First-principles data

Crystal	Symmetry	System	Functional	Remark	Result
bixbyite In2O3	Ia-3	N on O's site next to interstitial H, net spin 1 μB at charge +1 and 0 μB at charge 0, in a metastable form at charge 0	HSE06 + one-dimensional multiphonon theory	one charge is never the lowest (negative U); other routes probably dominate; such values missed their lab check badly, and real capture can be far faster	electron trapping cross-section at 300 K, direct multiphonon mechanism, trap charge +1 before capture 6e-17 cm²; electron trapping cross-section at 150 K, direct multiphonon mechanism, trap charge +1 before capture 1.4e-16 cm²; electron trapping cross-section at 450 K, direct multiphonon mechanism, trap charge +1 before capture 3.4e-17 cm²; direct multiphonon rate coefficient for electron capture at T = 300 K into the defect with initial charge q = +1 1.5e-09 cm³/s; thermal activation energy of σn near 300 K, electron capture at q = +1 -0.03 eV
hexagonal GaN	-	lithium on the gallium site neighboring magnesium on the gallium site, total magnetic moment 1 μB for q = 0 and 2 μB for q = -1, metastable configuration at q = -1	DD-r2SCAN + one-dimensional multiphonon theory with HSE06 coupling	from an extrapolated curve; other routes probably dominate; such values missed their lab check badly, and real capture can be far faster	direct multiphonon hole capture cross-section at 300 K, charge state -1 3.1e-24 cm²
diamond cubic Si	Fd-3m	Sb on Si's site next to interstitial Si, net spin 1 μB at charge +2 and 0 μB at charge +1	r2SCAN + one-dimensional multiphonon theory with HSE06 coupling	it has rearranged away from the named sites; the pair isn't bound at some charges; other routes probably dominate; such values missed their lab check badly, and real capture can be far faster	direct multiphonon hole capture cross-section at 300 K, charge state +1 2.6e-19 cm²
MgO	Fm-3m	C on O's site, net spin 1 μB at charge -1 and 0 μB at charge -2	HSE06 + one-dimensional multiphonon theory	the carrier changes its orbital on the way; other routes probably dominate; depends on where the coupling is taken; such values missed their lab check badly, and real capture can be far faster	electron trapping cross-section at 300 K, direct multiphonon mechanism, trap charge -1 before capture 1.9e-23 cm²; electron trapping cross-section at 150 K, direct multiphonon mechanism, trap charge -1 before capture 4.4e-24 cm²; electron trapping cross-section at 450 K, direct multiphonon mechanism, trap charge -1 before capture 4.3e-23 cm²; direct multiphonon rate coefficient for electron capture at T = 300 K into the defect with initial charge q = -1 3.8e-16 cm³/s; thermal activation energy of σn near 300 K, electron capture at q = -1 0.05 eV